| crystal | space group | system | functional | remark | result | expt. |
|---|---|---|---|---|---|---|
| CuCdO₂ | P3m1 | - | DFT-LDA | - | DOS within ~0.4 eV of EF 0.514 states/eV per atom; max. atomic spin moment ms 0.002 Bohr magnetons | - |
| Al₇GaP₈ | R3m | - | PBE+D3 | - | cell volume per atom 20.8 Å³/atom | - |
| titania | Fd3̄m | -2.4% (001) biaxial strain | GFN1-xTB (tight binding) | doubtful | directional harmonic mean hole mass ⟨1/mh*⟩⁻¹ 2.213 mₑ | unstrained TiO2 (anatase, I41/amd): hole mass = 0.8 m_e |
| V₃Au₂S₆Te | P6̄2m | - | WC | - | calculated band gap Eg 0.00 eV | - |
| ZrHf₃O₈ | Pmm2 | -0.8% (001) biaxial strain | DFT (PBE) | - | calculated band gap Eg 4.48 eV | - |
| Bi₃Ni₄Sb | P6̄m2 | - | MACE-MPA-0 (machine-learned potential) | - | elastic stiffness constant C44 58.29 GPa; Poisson's ratio νH in the Hill approximation 0.287; polycrystalline longitudinal elastic wave velocity vl 3.809 km s⁻¹; speed of sound (shear waves, polycrystal) 2.083 km s⁻¹; Debye temperature from elastic wave velocities 257.2 K | - |
| CoRuNb | Imma | - | DFT (PBEsol) | - | heat of formation -0.12 eV/atom | - |
| CdMgHF₃ | Cmcm | - | GLLB-SC | doubtful | directional harmonic mean hole mass ⟨1/mh*⟩⁻¹ 2.128 mₑ | - |
| Zr2N2S | P63/mmc | +0.75% shear strain between [1-100] and [11-20] | DFT-LDA | without LO-TO splitting | highest Γ-point phonon frequency 642 cm-1 | - |
| HgPbSSe | R3m | at the lattice parameters of CdHgSSe | DFT-LDA | doubtful: a control may not isolate what it is meant to, or may not be quite as described | calculated smallest direct gap 0.777 eV | - |
| Zn₃HgCdTe₅ | Cm | under uniaxial strain of +2% in the [001] direction | PBE+D4 | - | electron band mass 0.05 mₑ | - |
| VCuCsN₂ | P4̄m2 | - | DFT (PBEsol) | - | cell volume per atom 16.7 Å³/atom | - |
| PdPtSe4O10 | P-1 | - | rVV10 | - | heat of formation -0.71 eV/atom | - |
| Co₃TaTi₂ | Cm | under uniaxial strain of -1.6% in the [001] direction | r2SCAN meta-GGA | - | cell volume per atom 13.3 Å³/atom | - |
| CuCo | P6₃/mmc | - | PET-OMat-S (machine-learned potential) | - | bulk modulus K 170 GPa | - |
| HfGeSi₂O₈ | P3m1 | at 1.5 gigapascals | HSE06@PBE | - | calculated band gap Eg 6.03 eV | - |
| GaYS₃ | R3c | at 0.5 gigapascals | BLYP | - | directional harmonic mean hole mass ⟨1/mh*⟩⁻¹ 0.740 mₑ | - |
| Ga₃In₅P₃Sb₅ | Pm | -1.2% (100) biaxial strain | DFT (PBEsol) | - | strain energy Es 2.153 meV/atom; mean in-plane stress σ∥ (positive = tensile) -1.016 GPa | - |
| ZnNiLa₂As₄ | P4̄m2 | at 4 gigapascals | DFT (PBEsol) | - | cell volume per atom 19.4 Å³/atom | - |
| cubic zirconium oxysulfide | - | +1.5% (001) biaxial strain | DFT (PBEsol) | - | calculated band gap Eg 2.28 eV | - |
| Ba4HfZr3O12 | Im-3m | -1% biaxial strain in the (001) plane | HSE06@PBE | - | calculated band gap Eg 5.15 eV | - |
| CrReS₄ | P6̄m2 | - | rVV10 | - | DOS within ~0.2 eV of EF 0.639 states/eV per atom | - |
| AlGaInP₃ | C222₁ | - | PW91 | doubtful: it includes the strain energy of another functional's geometry | total-energy difference E − E(ordered Imm2) 0.722 meV/atom | - |
| CrSb | P63/mmc | at 10 GPa | r2SCAN meta-GGA | - | net magnetic moment μ 1.40 μB/atom | - |